{"compound": "La2Sn3SiSb2", "space_group": "Fmmm", "method": "PBEsol", "remark": "doubtful: the cell and its end members may not have kept one structure", "energy of mixing from LaSn2Sb and LaSi2Sb in the P4/mmm structure [meV/atom]": 25.74}